Calculated properties

IrTiScO<sub>6</sub> (#163); r2SCAN (remark: has imaginary modes; may be too low, without LO-TO splitting); highest phonon frequency 722 cm-1
Al<sub>9</sub>Fe<sub>2</sub>Ba (#191); r2SCAN; highest phonon frequency 463 cm-1; mean phonon frequency 233 cm-1; Debye temperature of the mean phonon frequency 446 K; widest phonon gap 79 cm-1; zero point energy 43.3 meV/atom; isochoric specific heat at 298 K 0.542 J/(g K)
vanadium dioxide (#15); r2SCAN+U; highest phonon frequency 952 cm-1; highest longitudinal phonon frequency at gamma 944 cm-1; mean phonon frequency 411 cm-1; Debye temperature of the mean phonon frequency 789 K; widest phonon gap 129 cm-1; zero point energy 76.5 meV/atom [experiment: VO2 (phase not stated): Debye temperature = 700 K (powder, calorimetric, insulating phase, evaluated at 150 K)]
bismuth oxide (#14); r2SCAN; highest phonon frequency 614 cm-1; highest longitudinal phonon frequency at gamma 614 cm-1; mean phonon frequency 257 cm-1; Debye temperature of the mean phonon frequency 493 K; widest phonon gap 0 cm-1; zero point energy 47.8 meV/atom [experiment: Bi2O3 (α, P21/c): Debye temperature = 316 K]
magnesium cyanamide (#166); r2SCAN; highest phonon frequency 2286 cm-1; highest longitudinal phonon frequency at gamma 2284 cm-1; mean phonon frequency 598 cm-1; Debye temperature of the mean phonon frequency 1146 K; widest phonon gap 706 cm-1; zero point energy 111.1 meV/atom
V4SiTe4 (Pbam); r2SCAN+rVV10; highest phonon frequency 650 cm-1; mean phonon frequency 203 cm-1; Debye temperature of the mean phonon frequency 389 K; widest phonon gap 13 cm-1; zero point energy 37.7 meV/atom; isochoric specific heat at 298 K 0.274 J/(g K)
tetragonal perovskite TiSnO3 (P4mm); r2SCAN; highest phonon frequency 931 cm-1; highest longitudinal phonon frequency at gamma 917 cm-1; mean phonon frequency 316 cm-1; Debye temperature of the mean phonon frequency 606 K; widest phonon gap 78 cm-1; zero point energy 58.8 meV/atom
BaCu<sub>4</sub>TiO<sub>17</sub>P<sub>4</sub> (#90); r2SCAN; highest phonon frequency 1184 cm-1; highest longitudinal phonon frequency at gamma 1181 cm-1; mean phonon frequency 464 cm-1; Debye temperature of the mean phonon frequency 889 K; widest phonon gap 162 cm-1; zero point energy 86.2 meV/atom
PdNF (#2); r2SCAN+rVV10 (remark: may be too low, without LO-TO splitting); highest phonon frequency 2259 cm-1
Sn<sub>3</sub>P<sub>2</sub>Se<sub>6</sub> (#147); r2SCAN+rVV10 (remark: has imaginary modes; may be too low, without LO-TO splitting); highest phonon frequency 368 cm-1
MnMgAg<sub>2</sub>O<sub>4</sub> (#10); r2SCAN+U; highest phonon frequency 676 cm-1; highest longitudinal phonon frequency at gamma 665 cm-1; mean phonon frequency 350 cm-1; Debye temperature of the mean phonon frequency 672 K; widest phonon gap 0 cm-1; zero point energy 65.2 meV/atom
AlMnF<sub>5</sub> (#15); r2SCAN+U; highest phonon frequency 786 cm-1; highest longitudinal phonon frequency at gamma 786 cm-1; mean phonon frequency 319 cm-1; Debye temperature of the mean phonon frequency 612 K; widest phonon gap 0 cm-1; zero point energy 59.3 meV/atom
tetragonal Sr₂ZrIrO₆ (I4/m); r2SCAN (remark: has imaginary modes; may be too low, without LO-TO splitting); highest phonon frequency 817 cm-1
thomsenolite (NaCaAlF<sub>6</sub>·H<sub>2</sub>O); r2SCAN; highest phonon frequency 3674 cm-1; highest longitudinal phonon frequency at gamma 3674 cm-1; mean phonon frequency 546 cm-1; Debye temperature of the mean phonon frequency 1047 K; widest phonon gap 1843 cm-1; zero point energy 101.5 meV/atom
Ti<sub>2</sub>PtBa<sub>4</sub>O<sub>10</sub> (#64); r2SCAN; highest phonon frequency 807 cm-1; highest longitudinal phonon frequency at gamma 806 cm-1; mean phonon frequency 303 cm-1; Debye temperature of the mean phonon frequency 581 K; widest phonon gap 33 cm-1; zero point energy 56.3 meV/atom
SrGeWO<sub>6</sub> (#149); r2SCAN; highest phonon frequency 809 cm-1; mean phonon frequency 376 cm-1; Debye temperature of the mean phonon frequency 721 K; widest phonon gap 65 cm-1; zero point energy 69.9 meV/atom; isochoric specific heat at 298 K 0.378 J/(g K)